DFT results

Formula & Symmetry & Method & Result \\
\hline
SrCa2O3 & P-3m1, #164 & DFT-r2SCAN & me* in the ab plane 0.55 m_e; electron effective mass along c 0.59 m_e \\
Sc3GaO6 & Cmc21 & DFT-r2SCAN & electron effective mass along c 2.5 m_e; conduction-band effective mass along a 4.7 m_e; effective electron mass in the b direction 7.5 m_e \\